Calculated properties

Crystal  Space group  System  Functional  Remark  Result
Pd4SiGe3  Pm  -  AM05  doubtful: it includes the strain energy of another functional's geometry  formation energy per atom -0.49 eV per atom
SbAs7  Pm  Si substituting for As (site 7 of 7), 1 in 28  LDA  -  mean density of states in a window of roughly ±0.4 eV centred on EF 0.175 states/eV per atom